{"formula": "FeGe(OH)6", "sg": "P1", "xc": "BLYP", "remark": "in the model cell's axes, which needn't be the real crystal's", "elastic modulus C11 [GPa]": 128, "elastic modulus C12 [GPa]": 33.0, "elastic modulus C13 [GPa]": 34.3, "elastic modulus C33 [GPa]": 134, "elastic modulus C44 [GPa]": 35.2, "elastic modulus C66 [GPa]": 35.9}